Computed values

Co2La2O3S2 [I4/mmm] was studied in HSE06 (remark: not the ground state), where its maximum spin magnetic moment on a single atom equals 2.606 μ_B.

Within RS-DDH, caesium hexafluoroosmate(V) (CsOsF6) [R-3m] (in the FrOsF6 lattice) is found to have a maximum spin magnetic moment on a single atom of 2.424 μ_B.

Ce2O2Te [P-3m1] was studied in HSE06, where its maximum spin magnetic moment on a single atom equals 0.931 μ_B.

Within HSE12, FrRuF6 [R-3] is found to have a maximum spin magnetic moment on a single atom of 1.931 μ_B.

cobalt metastannate (CoSnO3) [R-3] was studied in HSE06, where its maximum spin magnetic moment on a single atom equals 2.698 μ_B.